First-principles data

Calculations on the point defect Sb_Se (site 4 of 8) in Mo2TiWSe8 [Cm, No. 8] (sublattice concentration 1/16) with HSEsol yield a density of states within about 0.4 eV of the Fermi level of 0.202 states/eV per atom.
With N12, we obtain for TiBrClI [P2_1/m, No. 11] (remark: doubtful: the cell's symmetry or starting geometry may have kept it from a lower structure) a computed band gap of 0.0 eV.
Calculations on Co substituting for Cu in BaCuBiSe3 [P-1] (1 in 6) with r2SCAN+rVV10 yield a net spin moment of the cell of 2 μB and a largest spin moment on one atom of 1.897 μB.
Calculations on a (11-20)-oriented Bi2AcLi3 surface [P-3m1, No. 164] (film 4.8 angstroms in thickness) with HSE06 hybrid DFT yield a computed band gap of 1.2 eV.